Computed values

crystal  space group  case  theory  remark  result  experiment
CoPdNi₂  I4̄m2, #119  -  PBEsol  -  bare c-axis plasma frequency ωp,c 5.771 eV; direction-averaged ρλ 6.123 10⁻¹⁶ Ω m²; basal-plane ρλ 5.701 10⁻¹⁶ Ω m²; ρλ along the c-axis 7.189 10⁻¹⁶ Ω m²  -
PdMg  R-3m  -  PBEsol  doubtful  average Fermi velocity 8.741 10⁵ m/s  -
CdTe  P6₄22, #181  -  GW (G0W0@PBE)  doubtful: the step to a band edge, which was taken from another method's bands, may not hold here  calculated Eg^dir 0.760 eV  CdTe (sphalerite, F-43m): band gap = 1.5 eV (at Γ)
Cr₂AlNbS₆  R3, #146  -  PET-OMat-S (machine-learned potential)  -  Hill shear modulus 47.59 GPa; VRH-averaged elastic modulus E 117.3 GPa; elastic stiffness coefficient c11 144.5 GPa; elastic stiffness coefficient c12 43.42 GPa; elastic stiffness coefficient c13 45.54 GPa; elastic stiffness coefficient c33 105.8 GPa  -
Mn2SSe  C222  -  PBEsol  -  electron effective mass 1.14 m0  -
KLaSn₂O₆  Amm2, #38  under biaxial strain of +2% in the (010) plane  PBEsol  doubtful  direction-averaged hole mass mh (harmonic mean) 1.905 m0  -
FeTaP₂I₂  P6̄m2, #187  -  LDA  -  net spin moment 0.17 μB/atom  -
SnSi₅  P3m1, #156  -  GFN1-xTB (tight binding)  -  V/N 23.4 Å^3/atom  -